We ran DFT-HSE06 on KPrF4 (Pnma) and found that its high-frequency relative permittivity is 2.25, its refraction index is 1.50, its birefringence Δn is 0.028, its R (below E$_{g}$) is 0.040 and its clamped-ion polarisability is 6.46 Å³ per formula unit.
We ran r2SCAN+U and HSE06 on CaCoGeO$_{4}$ (Pnma, No. 62) and found that its high-frequency relative permittivity is 3.19, its ionic part of the relative permittivity is 4.64, its refraction index is 1.79, its birefringence Δn is 0.109, its R (below E$_{g}$) is 0.080 and its clamped-ion polarisability is 9.10 Å³ per formula unit.